## antiparallel bilayer of Bi2Se3 in AbCaB CbAcB stacking, site order: bottom to top, uppercase = anion
rev-vdW-DF2 results
remark: not checked against measurements; sensitive to the choice of valence shells
interlayer spacing between the facing atomic planes: 2.737 Å

## InGaZnO4 in the amorphous phase, In atom (with a share of the trapped electrons; neighbours O at 2.07, 2.20, 2.24 and 2.31 Å; H at 2.30 Å; nearest metal In at 2.80 Å; 1.95 Å from the defect) at an O vacancy with one H 2.3 Å away (charge -1; as H on metal; the missing O was bonded to 3 In and 1 Ga; the metals nearest to the vacant site are In at 1.9 Å, In at 1.9 Å, Ga at 2.1 Å, In at 2.6 Å and Ga at 3.6 Å)
LAK on r²SCAN geometries results
remark: such values missed their lab check, which had only other elements; a learned potential made the glass; it may ionize in a larger cell; metals trap two of the electrons, and in HSE06 such forms are almost never as stable as charge +1
quadrupole coupling C_Q of ¹¹⁵In: -291 MHz
field-gradient asymmetry η: 0.24

## ordered Mg0.75Cd0.25Te [P-43m], calcium at the magnesium position (Ca(Mg)), chemically ordered alloy
DD-RSH-CAM results
remark: spin-orbit coupling matters here, and is left out; a charge may not be stable
transition level above valence band (+2/0): 0.01 eV
transition level below conduction band (+2/0): 3.35 eV

## second transition state in the aqueous cleavage of the Si-C bond of Si(OH)3-C2H5 (a cluster model of a low-k film, as made or after a plasma) by HF2⁻, 3 further explicit waters, etchant at 1 mol/L, associative path; at this point: Si-C breaks and H transfer
B3LYP-D4/C-PCM results
Si-C distance (bond to the leaving group): 2.085 Å
magnitude of the imaginary frequency: 1083 cm-1